BiRhS [P213], (100) surface by r2SCAN → ionization potential 4.63 eV
MgZnHfS4 [P4122], (001) surface by r2SCAN+rVV10 → ionization potential 6.23 eV